Computed values

1. Na<sub>2</sub>AlGaP<sub>2</sub>H<sub>2</sub> (Cm): PET-MAD-S 1.6+D3(BJ) (machine-learned potential) transverse speed of sound in a polycrystal 3.516 km/s, elastic Debye temperature 451.5 K
2. (10-11) YAgSSe surface (R-3m), thickness t = 11.2 Å: GGA-PBEsol surface energy 0.8 J/m²
3. AgHgSI (P2<sub>1</sub>2<sub>1</sub>2<sub>1</sub>): TASK calculated smallest direct gap 2.556 eV
4. HfAu<sub>2</sub>Al (P6<sub>3</sub>/mmc): r²SCAN volume 18 Å³ per atom